{"compound": "GeNb₂SiSb₂", "space_group": "P4̄m2", "system": "neutral Geᵢ, 24 atoms per supercell", "method": "optB86b-vdW", "density of states within about 0.4 eV of the Fermi energy [states/eV per atom]": 0.417}
{"compound": "tetragonal SrHfO₃", "system": "Y_Hf, 1 out of 6", "method": "hybrid DFT (HSE06)", "total magnetization of the cell [μB]": 1}
{"compound": "Ni₂B", "space_group": "I4/mcm", "system": "Ag_Ni, 1 out of 16", "method": "hybrid DFT (HSE06)", "density of states within about 0.4 eV of the Fermi energy [states/eV per atom]": 0.362}
{"compound": "Hf2TiGe2", "space_group": "P4/mbm", "system": "neutral C interstitial, 30-atom cell", "method": "hybrid DFT (HSE06)", "density of states within about 0.4 eV of the Fermi energy [states/eV per atom]": 0.466}
{"compound": "(110)-oriented Fe₂CoPt₃ surface", "space_group": "P2/m", "system": "9.2 Å thick layer", "method": "hybrid DFT (HSE06)", "computed bandgap [eV]": 0.0}
{"compound": "MgCdZn2S4", "space_group": "P3m1", "system": "In substituting for Cd, 1 in 4", "method": "AM05", "computed largest energy gap near the Fermi level [eV]": 1.657, "computed energy gap between occupied and unoccupied states [eV]": 0.000}
{"compound": "InAt₃", "space_group": "C2/m", "system": "atomically thin sheet, number of layers: 2", "method": "DFT-LDA", "remark": "doubtful", "harmonic mean of the directional hole effective masses [mₑ]": 0.534}
{"compound": "MgBe2S3", "space_group": "Cc", "system": "(010) surface, 5.5 Å film", "method": "WC", "valence band maximum below the vacuum level [eV]": 5.9}
{"compound": "CeNi₂Si₂", "space_group": "I4/mmm", "method": "HISS", "computed bandgap [eV]": 0.0, "experimental value": "band gap 0 eV (a metal, no gap)"}
{"compound": "Rb2TcCl2Br4", "space_group": "I4/mmm", "method": "DFT (PBEsol)", "density of states within about 0.2 eV of the Fermi energy [states/eV per atom]": 1.262, "G_VRH [GPa]": 7.05, "polycrystalline Young's modulus (Hill) [GPa]": 18.30, "C11 [GPa]": 27.05, "C12 [GPa]": 7.16, "C13 [GPa]": 11.62}
{"compound": "(110)-oriented HgZnSeTe surface", "space_group": "Pmn2₁", "system": "7.7 Å thick layer", "method": "DFT (r2SCAN)", "electron affinity χ [eV]": 4.1}
{"compound": "Li4Ca2MgSi2N6", "space_group": "C2/m", "method": "rMS-RPBEl", "computed largest energy gap near the Fermi level [eV]": 3.649, "computed energy gap between occupied and unoccupied states [eV]": 3.649}
{"compound": "tetragonal Pt₂Si", "system": "Mn_Pt, 1 out of 16", "method": "hybrid DFT (HSE06)", "density of states within about 0.4 eV of the Fermi energy [states/eV per atom]": 0.145}
{"compound": "(311)-oriented antifluorite Mg₂Si surface", "system": "17.2 Å thick layer", "method": "DFT (r2SCAN)", "average nearest-neighbour interatomic distance [Å]": 2.640, "extent of the slab's atomic coordinates along the surface normal [Å]": 15.73, "shortest interatomic distance [Å]": 2.460}
{"compound": "Zn7S5Te2", "space_group": "Cm", "method": "SevenNet-0 (machine-learned potential)", "G_VRH [GPa]": 21.31, "polycrystalline Young's modulus (Hill) [GPa]": 57.15, "ν (Hill average)": 0.341}
{"compound": "Sr₂Bi₂O₂Te₃", "space_group": "C2/m", "method": "hybrid DFT (HSE06)", "average nearest-neighbor distance for bismuth atoms [Å]": 2.109}
{"compound": "V₃Ga₂N", "space_group": "P4₁32", "system": "F_N, 1 out of 4", "method": "hybrid DFT (HSE06)", "density of states within about 0.4 eV of the Fermi energy [states/eV per atom]": 0.391}
{"compound": "SrSi2-type BaSi₂", "system": "Bi_Si, 1 out of 32", "method": "hybrid DFT (HSE06)", "remark": "doubtful", "computed energy gap between occupied and unoccupied states [eV]": 0.073}
{"compound": "(001)-oriented YAgS₂ surface", "space_group": "P4̄2₁m", "system": "4.1 Å thick layer", "method": "HISS", "computed bandgap [eV]": 3.9}
{"compound": "Ti₄C₃N", "space_group": "Pm3̄m", "system": "O_N, 1 out of 4", "method": "DFT (r2SCAN)", "remark": "doubtful", "substitution energy E_sub [eV]": -2.0}
{"compound": "Hf₃Te", "space_group": "I4̄", "method": "optPBE-vdW", "density of states within about 0.4 eV of the Fermi energy [states/eV per atom]": 0.695}
{"compound": "InAl₅As₆", "space_group": "P1", "system": "neutral Al_As (site 3 of 3), 36 atoms per supercell", "method": "DFT (r2SCAN)", "average nearest-neighbor outward relaxation at the defect site [Å]": 0.085, "largest host-atom relaxation distance [Å]": 0.174}
{"compound": "La₃Pt₃Ge", "space_group": "P1̄", "method": "DFT (PBEsol)", "remark": "doubtful: it relaxed to a cell whose proportions differ from the given one's by over 8%; without LO-TO splitting", "highest Γ-point phonon frequency [cm^-1]": 228}
{"compound": "CdGeN₂", "system": "(010) thin film, with a thickness of about 14 Å, orientation given in the ordered crystal's own axes", "method": "HISS", "computed Eg^dir [eV]": 2.971}
{"compound": "(001)-oriented B1 NpS surface", "system": "10.8 Å thick layer", "method": "MACE-MPA-0 (machine-learned potential)", "γ_surf [J m-2]": 0.8}
{"compound": "Mo2Ru4CuAl", "space_group": "R-3m", "method": "r²SCAN+SOC", "density of states within about 0.4 eV of the Fermi energy [states/eV per atom]": 0.358}
{"compound": "Ca₂InGaPN", "space_group": "Imm2", "method": "hybrid DFT (HSE06)", "remark": "doubtful: it includes the strain energy of another functional's geometry", "mixing energy relative to Ca₂InGaN₂ and Ca₂InGaP₂ in the P4mm structure [meV/atom]": 95.62}
{"compound": "AuAsTe", "space_group": "C2/m", "system": "(100) surface, 5.9 Å film", "method": "r²SCAN+rVV10", "remark": "doubtful", "density of states within about 0.2 eV of the Fermi energy [states/eV per atom]": 0.397}
{"compound": "Ni₂V₂O₇", "space_group": "C2/m", "method": "mBEEF", "maximum local spin moment [μB]": 1.657}
{"compound": "Fe5Pt4Pd", "space_group": "P2/m", "system": "(110) surface, 9.2 Å film", "method": "HSE12s", "magnetic moment per atom [μ_B/atom]": 1.9}
{"compound": "Cu₃AgAl₃", "space_group": "P1", "method": "DFT (PBEsol)", "bulk elastic modulus [GPa]": 123}
{"compound": "Hf₅Te₄", "space_group": "I4/m", "system": "Sb_Hf (12-fold site), 1 out of 15", "method": "r²SCAN+SOC", "density of states within about 0.4 eV of the Fermi energy [states/eV per atom]": 0.508}